- baddeleyite (ZrO2), Mo_Zr, charge 0, spin 1, about C1 symmetry, nucleus: Mo with 7 O at 2.02 to 2.21 Å, part of the defect and with the most spin: PBEsol on HSE06 geometries (remark: not checked against measurements) quadrupole coupling eQVzz/h of ⁹⁵Mo -3.87 MHz
- bixbyite In2O3 [Ia-3], Mo on In's site next to a vacancy of In, charge +1, spin 1/2, on the In site with 6 O at a mean 2.18 Å and the In site with 6 O at a mean 2.19 Å, about C1 symmetry, nucleus: Mo with 6 O at 1.75 to 2.20 Å, part of the defect, 5.45 Å from the atom with the most spin: HSE06 (remark: not checked against measurements; this charge is never the stable one) quadrupole coupling eQVzz/h of ⁹⁵Mo -6.92 MHz, field-gradient asymmetry η 0.37
- 4H-SiC, Mo_Si, 4H polytype, charge -1, spin 3/2, on the quasi-cubic site of Si, about Cs symmetry, nucleus: Mo with 4 C at 2.05 to 2.09 Å, part of the defect and with the most spin: PBEsol on HSE06 geometries (remark: not checked against measurements) quadrupole coupling eQVzz/h of ⁹⁵Mo 5.60 MHz